First-principles data

Formula & Symmetry & System & expt. & Theory & Remark & Result \\
\hline
CaEr2S3 & P-3m1 & - & - & GGA-PBEsol & - & density of states within about 0.2 eV of the Fermi energy 2.475 states/eV per atom; spin polarisation of the electronic states near the Fermi level -93.63 %; largest local magnetic moment (spin contribution) 2.342 μB \\
Ga4AlAsBi4 & R3m & - & - & r²SCAN & - & density of states within about 0.2 eV of the Fermi energy 0.061 states/eV per atom \\
Sr2Ir & Fm-3m & - & - & LDA & doubtful: the average over energy may be far from the value at the Fermi level itself, and can even change the other way & density of states within about 0.2 eV of the Fermi energy 0.843 states/eV per atom \\
Sn3Ge3Si2 & P3m1 & - & - & r²SCAN & - & density of states within about 0.2 eV of the Fermi energy 0.032 states/eV per atom \\
Al5N2P2Sb & R3m & uniaxially strained by +2.25% along [11-20] & - & GGA-PBEsol & - & density of states within about 0.2 eV of the Fermi energy 0.211 states/eV per atom; uniaxial stress (tension positive) 2.373 GPa \\
Ni2AuPb & Fm-3m & - & - & LDA & - & density of states within about 0.2 eV of the Fermi energy 0.568 states/eV per atom; Fermi velocity averaged over the Fermi surface 6.134 10⁵ m/s; G_Hill 33.01 GPa; E_VRH 93.04 GPa; C11 187.7 GPa; C12 162.7 GPa \\
In2SnBi2 & C2/m & under biaxial strain of -0.5% in the (100) plane & - & optB86b-vdW & doubtful & density of states within about 0.2 eV of the Fermi energy 0.457 states/eV per atom \\
Mg2GaSn & I4/mmm & with the lattice vectors of Mg2AlSn & - & WC & - & density of states within about 0.2 eV of the Fermi energy 0.412 states/eV per atom; Fermi velocity averaged over the Fermi surface 12.57 10⁵ m/s \\
Pd5SiP & P4/mmm & with the lattice vectors of Ni5SiP & - & HSE & - & density of states within about 0.2 eV of the Fermi energy 0.251 states/eV per atom \\
Ba3Mg2 & P-3m1 & - & - & WC & - & density of states within about 0.2 eV of the Fermi energy 0.944 states/eV per atom \\
WTiN & P2/m & with the lattice vectors of WMoN & - & rVV10 & - & density of states within about 0.2 eV of the Fermi energy 0.643 states/eV per atom \\
CaMgAl & Imma & - & - & OFR2 & - & density of states within about 0.2 eV of the Fermi energy 0.564 states/eV per atom \\
Mg2IrPtCu4 & I4/mmm & - & - & GGA-PBEsol & - & density of states within about 0.2 eV of the Fermi energy 0.333 states/eV per atom; G_Hill 69.11 GPa; E_VRH 180.7 GPa; C11 252.0 GPa; C12 80.84 GPa; C13 132.5 GPa \\
manganese aluminum & Pm-3m & under biaxial strain of +1.6% in the (110) plane & unstrained MnAl (τ, P4/mmm): ordered moment 1.94 μB (for Mn) & HSE & - & density of states within about 0.2 eV of the Fermi energy 0.317 states/eV per atom; spin polarisation of the electronic states near the Fermi level -57.17 %; largest local magnetic moment (spin contribution) 3.933 μB; strain energy 5.900 meV atom⁻¹; average in-plane normal stress (+ tensile, − compressive) 3.838 GPa \\
IrAl2 & Immm & - & - & HSE & - & density of states within about 0.2 eV of the Fermi energy 0.136 states/eV per atom; G_Hill 132.9 GPa; E_VRH 326.3 GPa; isotropic Poisson ratio (VRH) 0.228; polycrystalline P-wave velocity 6.212 km s⁻¹; aggregate shear-wave velocity VS 3.688 km s⁻¹ \\
Ti5Te & Cmmm & pressurized to 8 GPa & - & WC & - & density of states within about 0.2 eV of the Fermi energy 1.363 states/eV per atom \\